GGA-PBEsol gives tetragonal La3GaO(110) surface (space group No. 123) (8.0 Å thick film) an electronic DOS in a window of about ±0.2 eV centered on the Fermi energy of 0.739 states/eV per atom.